Calculated properties

With DFT (PBEsol), we obtain for an IrPtGeSi(010) slab in #11 (d_slab = 3.6 Å) an average nearest-neighbor distance of 2.353 angstrom, a film thickness measured between the outermost atomic centers of 3.003 angstrom and a shortest nearest-neighbor distance of 2.312 angstrom.
With DFT (PBE), we obtain for a 2D sheet of ordered SnS1.25Te0.75 an average nearest-neighbor distance of 2.687 angstrom, a z_max − z_min of the atomic positions of 3.910 angstrom, a lattice parameter a of 3.777 angstrom, a cell length b of 13.49 angstrom and a mean interatomic distance between tellurium and its 3 nearest neighbouring atoms of 2.941 angstrom.
Calculations on a sheet of Mo3Nb2VS12 with DFT (PBE) yield an average nearest-neighbor distance of 2.403 angstrom, a z_max − z_min of the atomic positions of 3.136 angstrom, a lattice parameter a of 6.508 angstrom, a cell length b of 8.607 angstrom, a mean interatomic distance between vanadium and its 6 nearest neighbouring atoms of 2.372 angstrom and a mean interatomic distance between niobium and its 6 nearest neighbouring atoms of 2.461 angstrom.
With DFT (PBE), we obtain for the (010) surface of orthorhombic NiGe in Pnma (8.7 Å film) an average nearest-neighbor distance of 2.338 angstrom, a film thickness measured between the outermost atomic centers of 6.939 angstrom and a shortest nearest-neighbor distance of 2.320 angstrom.
With DFT (PBEsol), we obtain for a (10-10) slab of MoN (molybdenum nitride) in #194 (d_slab = 7.4 Å) an average nearest-neighbor distance of 2.104 angstrom, a film thickness measured between the outermost atomic centers of 6.257 angstrom and a shortest nearest-neighbor distance of 2.084 angstrom.
Calculations on a (010) slab of Sr2CuO3 (strontium copper oxide) in #71 (d_slab = 6.0 Å) with DFT (PBE) yield an average nearest-neighbor distance of 2.137 angstrom, a film thickness measured between the outermost atomic centers of 4.027 angstrom and a shortest nearest-neighbor distance of 1.918 angstrom.
With PBE+D3(BJ), we obtain for a 2D sheet of InGaSeTe in #8 (1 monolayer) an average nearest-neighbor distance of 2.619 angstrom, a z_max − z_min of the atomic positions of 5.484 angstrom, a lattice parameter a of 4.044 angstrom and a cell length b of 6.959 angstrom.
Calculations on a CrSi2-type TaGe2(0001) slab (d_slab = 13.5 Å) with DFT (PBEsol) yield an average nearest-neighbor distance of 2.608 angstrom, a film thickness measured between the outermost atomic centers of 11.65 angstrom and a shortest nearest-neighbor distance of 2.548 angstrom.
Calculations on a (11-20) slab of Li-In-Ga compound Li3InGa (≈9 Å thick, In → Cd substitution at the outermost In sites) with DFT (PBE) yield an average nearest-neighbor distance of 2.729 angstrom, a z_max − z_min of the atomic positions of 7.338 angstrom and a distance from a substituent to the closest unsubstituted atom of the slab of 2.706 angstrom.
With DFT (PBEsol), we obtain for a (100) slab of Ca2ZnN2 (calcium zinc nitride) in #139 (d_slab = 8.9 Å) an average nearest-neighbor distance of 2.009 angstrom, a film thickness measured between the outermost atomic centers of 7.191 angstrom and a shortest nearest-neighbor distance of 1.815 angstrom.
With DFT (r2SCAN), we obtain for a chalcopyrite CuInTe2(110) slab (d_slab = 4.5 Å) an average nearest-neighbor distance of 2.585 angstrom, a film thickness measured between the outermost atomic centers of 2.767 angstrom and a shortest nearest-neighbor distance of 2.512 angstrom.
With DFT (PBE), we obtain for a wolframite InNbO4(001) slab (d_slab = 5.2 Å) an average nearest-neighbor distance of 1.915 angstrom, a film thickness measured between the outermost atomic centers of 4.310 angstrom and a shortest nearest-neighbor distance of 1.813 angstrom.
With DFT (PBEsol), we obtain for the (010) surface of InGa3As3Sb in Cm (10.4 Å film) an average nearest-neighbor distance of 2.493 angstrom, a film thickness measured between the outermost atomic centers of 9.210 angstrom and a shortest nearest-neighbor distance of 2.413 angstrom.
Calculations on the (110) surface of α-CsCl in Pm-3m (11.2 Å film) with DFT (r2SCAN) yield an average nearest-neighbor distance of 3.542 angstrom, a film thickness measured between the outermost atomic centers of 8.721 angstrom and a shortest nearest-neighbor distance of 3.539 angstrom.
With PBE+D3(BJ), we obtain for a sheet of WVS4 in C2/m (4 layers) an average nearest-neighbor distance of 2.356 angstrom, a z_max − z_min of the atomic positions of 20.79 angstrom and an average interlayer spacing of 5.908 angstrom.
Calculations on a (100) slab of CuCrF4 (copper chromium fluoride) in #65 (d_slab = 13.5 Å) with DFT (PBE) yield an average nearest-neighbor distance of 1.969 angstrom, a film thickness measured between the outermost atomic centers of 12.72 angstrom and a shortest nearest-neighbor distance of 1.907 angstrom.